compound & space group & method & result \\
\hline
LaMgAg$_{2}$Al$_{2}$ & P$\bar{3}$m1, No. 164 & r2SCAN & ε$_{2}$ at 3 eV excluding the intraband (Drude) term 12; ε$_{2}$ at 5 eV excluding the intraband (Drude) term 5.6 \\
ordered CsCd$_{0.5}$Zn$_{0.5}$Sb & Ibam, No. 72 & r2SCAN+rVV10 & ε$_{2}$ at 3 eV excluding the intraband (Drude) term 13; ε$_{2}$ at 5 eV excluding the intraband (Drude) term 6.0 \\
Pd$_{7}$Pt$_{5}$ & C2/m, No. 12 & r2SCAN & ε$_{2}$ at 0.5 eV excluding the intraband (Drude) term 155; ε$_{2}$ at 0.75 eV excluding the intraband (Drude) term 62; ε$_{2}$ at 1 eV excluding the intraband (Drude) term 40; ε$_{2}$ at 1.25 eV excluding the intraband (Drude) term 30; ε$_{2}$ at 1.5 eV excluding the intraband (Drude) term 23; ε$_{2}$ at 2 eV excluding the intraband (Drude) term 16 \\
Sr3Pd2Si4 & C2/m & r2SCAN & ε$_{2}$ at 3 eV excluding the intraband (Drude) term 9.0; ε$_{2}$ at 5 eV excluding the intraband (Drude) term 5.8 \\
CeCoGe & P4/nmm & r2SCAN & ε$_{2}$ at 3 eV excluding the intraband (Drude) term 11; ε$_{2}$ at 5 eV excluding the intraband (Drude) term 9.2 \\
FeNiPd4 & Cmmm & r2SCAN & ε$_{2}$ at 0.5 eV excluding the intraband (Drude) term 68; ε$_{2}$ at 0.75 eV excluding the intraband (Drude) term 46; ε$_{2}$ at 1 eV excluding the intraband (Drude) term 42; ε$_{2}$ at 1.25 eV excluding the intraband (Drude) term 41; ε$_{2}$ at 1.5 eV excluding the intraband (Drude) term 34; ε$_{2}$ at 2 eV excluding the intraband (Drude) term 25 \\
AuGa5 & C2/m & r2SCAN & ε$_{2}$ at 3 eV excluding the intraband (Drude) term 13; ε$_{2}$ at 5 eV excluding the intraband (Drude) term 3.5 \\
LaTiPt$_{2}$Al & I$\bar{4}$m2, No. 119 & r2SCAN & ε$_{2}$ at 0.5 eV excluding the intraband (Drude) term 61; ε$_{2}$ at 0.75 eV excluding the intraband (Drude) term 61; ε$_{2}$ at 1 eV excluding the intraband (Drude) term 35; ε$_{2}$ at 1.25 eV excluding the intraband (Drude) term 24; ε$_{2}$ at 1.5 eV excluding the intraband (Drude) term 23; ε$_{2}$ at 2 eV excluding the intraband (Drude) term 21 \\